First-principles data

SrCo2As2 (I4/mmm) by LDA → magnetic moment 0.2 μB/atom